crystal	symmetry	method	refractive index n (λ → ∞)	electronic contribution to the dielectric constant	refractive index at 589 nm	optical anisotropy Δn in the long-wavelength limit	birefringence at 589 nm	threshold energy for direct absorption of 1 per micrometer [eV]
AgPt(SO4)2	C2/m	r2SCAN shifted to the HSE06 gap	1.96	3.83	2.10	0.123	0.184	2.68